* B2 MoW (Pm3̄m, cubic): PBEsol+DMFT maximum dynamically screened moment of a d shell in the paramagnetic state 0.047 μ_B, largest instantaneous d-shell moment m_inst 1.714 μ_B, mass enhancement m*/m 1.056
* Ta₂CrB₆ (P6/mmm, hexagonal): PBEsol+DMFT maximum dynamically screened moment of a d shell in the paramagnetic state 1.569 μ_B, largest instantaneous d-shell moment m_inst 2.405 μ_B
* Mn₃Ga₂Al₂, (100) thin film, ca. 8 Å thick, in the ordered crystal's own setting, outermost Al sites occupied by In: PBEsol+DMFT maximum dynamically screened moment of a d shell in the paramagnetic state 3.158 μ_B, largest instantaneous d-shell moment m_inst 3.373 μ_B
* CrMn₃S₆ (R3̄, rhombohedral): PBEsol+DMFT maximum dynamically screened moment of a d shell in the paramagnetic state 4.113 μ_B, largest instantaneous d-shell moment m_inst 4.212 μ_B
* rock-salt CrN, Pd_Cr, 1/16 substitution: PBEsol+DMFT (remark: not the ground state) maximum dynamically screened moment of a d shell in the paramagnetic state 2.678 μ_B, largest instantaneous d-shell moment m_inst 2.940 μ_B
* Fe5Sn (C2/m), (100) surface, 14.3 Å film: PBEsol+DMFT maximum dynamically screened moment of a d shell in the paramagnetic state 2.543 μ_B, largest instantaneous d-shell moment m_inst 2.745 μ_B
* Co2PtNi2 (I4/mmm), (110) surface, 3.6 Å film: PBEsol+DMFT maximum dynamically screened moment of a d shell in the paramagnetic state 1.603 μ_B, largest instantaneous d-shell moment m_inst 1.875 μ_B, mass enhancement m*/m 5.065
* V₃Se₄ (C2/m, monoclinic), (110) slab, 6.4 Å slab: PBEsol+DMFT (remark: not the ground state) maximum dynamically screened moment of a d shell in the paramagnetic state 2.250 μ_B, largest instantaneous d-shell moment m_inst 2.654 μ_B
* MnCO₃ (P2/c, monoclinic), (010) slab, 14.3 Å slab: PBEsol+DMFT (remark: not the ground state) maximum dynamically screened moment of a d shell in the paramagnetic state 4.875 μ_B, largest instantaneous d-shell moment m_inst 4.888 μ_B
* MnAuZn₂ (I4̄m2, tetragonal), (100) slab, 6.0 Å slab: PBEsol+DMFT maximum dynamically screened moment of a d shell in the paramagnetic state 3.800 μ_B, largest instantaneous d-shell moment m_inst 3.863 μ_B
* tetragonal CrB (I4₁/amd, tetragonal), (100) slab, 4.3 Å slab: PBEsol+DMFT maximum dynamically screened moment of a d shell in the paramagnetic state 1.699 μ_B, largest instantaneous d-shell moment m_inst 2.598 μ_B, mass enhancement m*/m 2.464
* 6H-BaFeO3 (P63/mmc): PBEsol+DMFT maximum dynamically screened moment of a d shell in the paramagnetic state 4.500 μ_B, largest instantaneous d-shell moment m_inst 4.555 μ_B
* PdSn (P63/mmc): PBEsol+DMFT maximum dynamically screened moment of a d shell in the paramagnetic state 0.024 μ_B, largest instantaneous d-shell moment m_inst 0.712 μ_B, mass enhancement m*/m 1.016
* VW3N4 (Imm2): PBEsol+DMFT maximum dynamically screened moment of a d shell in the paramagnetic state 0.247 μ_B, largest instantaneous d-shell moment m_inst 1.755 μ_B, mass enhancement m*/m 1.135
* PtNiS₄ (P1̄, triclinic): PBEsol+DMFT maximum dynamically screened moment of a d shell in the paramagnetic state 0.102 μ_B, largest instantaneous d-shell moment m_inst 1.119 μ_B, mass enhancement m*/m 1.121
* TaIrCo6 (P4/mmm), neutral Ta-on-Ir antisite, 32-atom cell: PBEsol+DMFT maximum dynamically screened moment of a d shell in the paramagnetic state 0.448 μ_B, largest instantaneous d-shell moment m_inst 1.538 μ_B
* Sr₂MoAlO₆ (Fm3̄m, cubic), Nb_Mo, 1/4 substitution: PBEsol+DMFT maximum dynamically screened moment of a d shell in the paramagnetic state 0.737 μ_B, largest instantaneous d-shell moment m_inst 1.662 μ_B
* Nb₂B (Pnnm, orthorhombic): PBEsol+DMFT maximum dynamically screened moment of a d shell in the paramagnetic state 0.098 μ_B, largest instantaneous d-shell moment m_inst 1.714 μ_B, mass enhancement m*/m 1.105
* Zr₃Rh₂AuAl₃ (P6̄2m, hexagonal), neutral Au_Zr, 27-atom simulation cell: PBEsol+DMFT maximum dynamically screened moment of a d shell in the paramagnetic state 0.053 μ_B, largest instantaneous d-shell moment m_inst 1.222 μ_B
* BaYMnS₄ (P2₁/m, monoclinic), Cs_Ba, 1/4 substitution: PBEsol+DMFT maximum dynamically screened moment of a d shell in the paramagnetic state 3.591 μ_B, largest instantaneous d-shell moment m_inst 3.758 μ_B
* Zr3Ti2Ag (P4/mmm), (110) surface, 6.5 Å film: PBEsol+DMFT maximum dynamically screened moment of a d shell in the paramagnetic state 0.348 μ_B, largest instantaneous d-shell moment m_inst 1.704 μ_B, mass enhancement m*/m 1.144
* chalcopyrite MgSiP₂ (I4̄2d, tetragonal), Nb_Si, 1/10 substitution: PBEsol+DMFT maximum dynamically screened moment of a d shell in the paramagnetic state 0.898 μ_B, largest instantaneous d-shell moment m_inst 1.801 μ_B
* LiNbFeSn (F4̄3m, cubic), neutral Sn_Nb, 32-atom simulation cell: PBEsol+DMFT maximum dynamically screened moment of a d shell in the paramagnetic state 0.274 μ_B, largest instantaneous d-shell moment m_inst 1.759 μ_B
* Zr₂MnCu (P4/mmm, tetragonal), Re_Mn, 1/8 substitution: PBEsol+DMFT maximum dynamically screened moment of a d shell in the paramagnetic state 0.299 μ_B, largest instantaneous d-shell moment m_inst 1.871 μ_B